First-principles data

According to r2SCAN, Pd8AuSi2 (space group Immm, orthorhombic) has an EFG V_zz (Au) of 2.49 ×10²¹ V/m², a η of the EFG at Au of 0.09, an abs(C_Q) for Au of 32.9 MHz and a highest ν_NQR(Au) of 16.5 MHz.